Computed values

Ag on Hf's site in monoclinic HfO2 [P21/c] (charge -2, spin 1/2, about C1 symmetry, nucleus: Hf with 7 O at 1.99 to 2.27 Å, 3.7 Å from the atom with the most spin) was studied in PBEsol on HSE06 geometries, where its atomic spin population (Voronoi partitioning) equals 0.006 electrons.

The Se_Si–Ni_i pair in diamond cubic Si (charge +1, spin 1/2, about Cs symmetry, nucleus: Si with 4 Si at 2.35 to 2.36 Å, 7.89 Å from the atom with the most spin, mean of 2 alike) was studied in DD-PBE0 on HSE06 geometries (remark: probably depends on the cell's size), where its atomic spin population (Voronoi partitioning) equals 0.011 electrons.

Within PBEsol on HSE06 geometries, the Ta_Si defect in 4H-SiC (4H polytype, charge -1, spin 1, on the quasi-cubic site of Si, about C3v symmetry, nucleus: Si with 4 C at 1.83 to 1.90 Å, 3.14 Å from the atom with the most spin, mean of 6 alike) is found to have an atomic spin population (Voronoi partitioning) of 0.023 electrons.

The Ga_Ge–V_Ge pair in diamond-cubic Ge [Fd-3m, No. 227] (at the measured lattice, charge 0, spin 1/2, about Cs symmetry, nucleus: Ge with 4 Ge at 2.45 to 2.46 Å, 6.29 Å from the atom with the most spin, mean of 2 alike) was studied in PBEsol on HSE06 geometries (remark: sensitive to the k-mesh), where its atomic spin population (Voronoi partitioning) equals 0.016 electrons.